AlMe2(OiPr) adsorbed on bare Cu(111), not dissociated, surface concentration 0.67E14 cm-2 by vdW-DF2 -> d_min(O_ads-Cu_surf) 2.15 Å